Simulation summary

Crystal	Method	Remark	Energy of the substitutional Te above the most stable state of Te there [eV]	Energy of the pair of substitutional Te and a vacancy on Ag sites above the most stable state of Te there [eV]
volume diffusion of Te in fcc Ag	DFT-r2SCAN	this method missed its lab check	0.00	0.53